Calculated properties

rVV10 predicts that C6H9N3S2 (#4) (pressure: 1 GPa) has a longest distance from C to its first shell of neighbours of 1.692 Å and a change in volume of -9.992 %.